Calculated properties

- auricupride (Cu3Au), neutral Au-on-Cu antisite defect, periodic cell with 32 atoms: vdW-DF-cx DOS within ~0.4 eV of EF 0.291 states/eV per atom
- Ba7Ga4As9 in Pmmn, No. 59, Ba-site Sr (10-fold site), sublattice concentration 1/14: GGA-PBEsol DOS within ~0.4 eV of EF 0.081 states/eV per atom
- SnSiGe2 in R3m, No. 160, neutral Si monovacancy, periodic cell with 28 atoms: PW91 DOS within ~0.4 eV of EF 0.211 states/eV per atom
- Pt3Au in Cmmm, Ag substituting for Pt (next to 2 Au and 10 Pt), 4.17% Ag: GGA-PBEsol DOS within ~0.4 eV of EF 1.041 states/eV per atom